When Ba2LaTaO6 in P21/c (-1.2% (010) biaxial strain) is calculated with HSE06, the average volume per atom is 16 Å^3/atom. When Mg2RuH6 in Fm-3m ([111] axis strained uniaxially by +2%) is calculated with PBEsol, the average volume per atom is 8 Å^3/atom.